First-principles data

formula, space group, theory, bulk modulus [GPa]
CrFe2Ni5, I4/mmm, MEAM (force field), 185
Ti4V2Co5Ir, Cm, PET-OMat-S (machine-learned potential), 174
thortveitite-type indium pyrosilicate, -, DFT (PBEsol), 162
Ir3Zn, I4/mmm, PET-OMAD-S (machine-learned potential), 316